iridium monosilicide in Pnma, orthorhombic, V_Si–I complex, I coordinated by 6 Ir and 4 Si, vacancy formation energy included, I from HI releasing H<sub>2</sub>, removed Si referenced to elemental Si by RPBE on rescaled r²SCAN geometries (remark: not checked against measurements) → solution energy without ZPE correction 4.28 eV, energy of solution corrected for zero-point vibrations using r2SCAN frequencies 4.31 eV
Si-terminated CoSi<sub>2</sub>(111)/Ti(0001) coincidence interface containing interstitial F, A = 0.86 nm² per solute, coincidence lattice of 7:12 surface meshes, azimuthal rotation 10.9°, Ti strained by -2.2% and -2.2% by r²SCAN (remark: not checked against measurements; an idealized interface, with no sites tried inside the Ti; the partner has distorted; the fracture surfaces are metastable; the host has moments that may be an artifact; the interface was relaxed in a higher electronic state; the conductor would break within itself first) → free-surface segregation energy from its most stable form, which pushes one Co off its site into an interstice, in bulk CoSi2 (negative if bound) (solute on the CoSi2 fracture surface) -3.16 eV
wurtzite Al0.67Sc0.33N with P on 4.17% of the anion sites, stress-free, one quasi-random Al32Sc16P2N46 cell, uniform polarization reversal through the layered hexagonal structure by PBEsol (remark: not checked against measurements) → polarization reversal barrier 116.9 meV per formula unit, energy offset of the reversed-polarization state from the starting state, without dopant migration 2.9 meV per formula unit, switched charge density along c divided by two (P<sub>s</sub>) 108.0 μC/cm²
amorphous Ru<sub>50</sub>Ti<sub>50</sub> with one Ru atom replaced by Na, averaged over the different sites by PBEsol on r²SCAN geometries (remark: not checked against measurements; a learned potential made the glass; only 2 sites gave a value; sites were chosen for an easy hop of the host's atom) → E<sub>bind</sub> to an adjacent Ru vacancy (> 0 for attraction) 0.11 eV
H<sub>3</sub>O⁺-assisted cleavage of the Si–O bond by HF in water for the SiH(GeH<sub>3</sub>)<sub>2</sub>-OH cluster model of SiGe, 3 extra explicit H2O, [preassociated etchant] = 1 M, associative mechanism by B3LYP-D4/C-PCM (remark: this method missed its lab check) → Gibbs free energy increase at 25 °C between the two points that define the ωB97M-V barrier 49.3 kJ mol⁻¹
α-quartz germanium(IV) oxide in P3<sub>1</sub>21, trigonal, pair made of an Y-on-Ge substitution and an Y-on-Ge substitution, charge -1, spin 1/2, about C1 symmetry, nucleus: O with 2 Ge at 1.77 to 1.93 Å and 1 Y at 2.37 Å, part of the defect, 2.42 Å from the atom with the most spin by r²SCAN on HSE06 geometries (remark: this charge is never the stable one; the sign means little, as η is near 1) → ¹⁷O quadrupole coupling constant -5.59 MHz
α-aluminum(III) oxide, Pt-on-Al substitution, charge +2, spin 1/2, about C1 symmetry, nucleus: Al with 6 O at 1.84 to 1.97 Å, 3.35 Å from the atom with the most spin by HSE06 (remark: the isotropic part lacks core polarization) → smallest-magnitude principal value of the ²⁷Al hyperfine tensor -8.40 MHz, principal ²⁷Al hyperfine coupling of second-largest magnitude -10.2 MHz, principal ²⁷Al hyperfine coupling of largest magnitude -10.4 MHz
wurtzite Al0.75Sc0.25N with Ca on 2.08% of the cation sites and O on 2.08% of the anion sites, stress-free, one quasi-random Al35Sc12CaN47O cell by r²SCAN+rVV10 → average QTAIM atomic charge of Al 2.50 e